Within PET-MAD-S 1.6 (machine-learned potential), iodine trifluoride in #2 (remark: doubtful: it includes the strain energy of another functional's geometry) is found to have a formation energy per atom of -1.44 eV/atom. RhPd3 in #47 was studied in HSE12s, where its spin polarisation of the electronic states near the Fermi level equals -64.04 %. VPtAl in P63/mmc (on the lattice of MnPtAl) was studied in r²SCAN, where its elastic tensor component C13 equals 88.92 GPa, its elastic tensor component C33 equals 225.1 GPa, its elastic tensor component C44 equals 4.95 GPa, its largest local magnetic moment (spin contribution) equals 1.979 Bohr magnetons and its polycrystalline Poisson's ratio ν (Hill average) equals 0.411. PdCu in R-3m (at 6 GPa) was studied in r²SCAN, where its DOS within ~0.2 eV of EF equals 0.430 states/eV per atom and its average Fermi velocity equals 6.770 10⁵ m/s.